First-principles data

compound & space group & system & functional & remark & result \\
\hline
CaMgP2Se6 & - & neutral Mg-on-P antisite in a sheet, 30-atom cell & DFT-PBEsol & doubtful & total spin moment ms of the cell 0.000 μB; largest atomic spin magnetic moment 0.159 μB \\
MoCu2Br6 & R-3 & two-dimensional crystal, 1-layer & PBEsol+SOC & - & work function φ 5.6 eV \\
ZnMgSc6O2 & Fm-3m & - & SevenNet-l3i5 (machine-learned potential) & - & GH 36.99 GPa; Hill Young's modulus EH 99.30 GPa; highest Γ-point phonon frequency of the simulation cell 485.0 cm-1; mixing energy relative to Sc3ZnO and Sc3MgO in the Pm-3m structure 7.660 meV/atom; Hill-averaged Poisson ratio 0.342; longitudinal acoustic velocity (polycrystalline average) 6.434 km/s \\
VTiGe & P4/nmm & - & vdW-DF-cx & - & computed band gap Eg 0.0 eV \\
L12 Fe3Ge & - & Ni on the Ge site (NiGe), substituted fraction x = 1/8 & DFT-r2SCAN & doubtful & total spin moment ms of the cell 61.33 μB \\
IrTa & P4/mmm & - & DFT-PBEsol & - & density of electronic states g(E) within roughly 0.4 eV on either side of the Fermi level 0.739 states/eV per atom \\
magnetite (iron(II,III) oxide) & Fd-3m & Si on the O site (SiO), 12.5% Si substitution & DFT-r2SCAN & doubtful: the cells may be in different spin or electronic states, so their differences needn't come from the stated change & a 8.446 Å; average distance from the impurity site to the 4 nearest atoms 2.252 Å; change in average atomic volume -0.298 % \\
LiLuTe2 & R-3m & (11-20) surface, 18.9 Å film & DFT (LDA) & - & electron affinity χ 4.1 eV \\